DFT results

Compound & Space group & System & Theory & Result \\
\hline
tetragonal ordered Ge$_{0.75}$Si$_{0.25}$ & P$\bar{4}$m2 & +0.75% uniaxial strain parallel to [100] & Tersoff (force field) & elastic strain energy 0.554 meV per atom; σ$_{uniaxial}$ (tensile > 0) 1.083 GPa \\
hexagonal Ru$_4$GePb & P$\bar{6}$ & - & PBE & average DOS within approximately ±0.4 eV of the Fermi level 1.388 states/eV per atom; spin polarisation near the Fermi level -5.92 %; maximum spin magnetic moment on a single atom 0.276 Bohr magnetons \\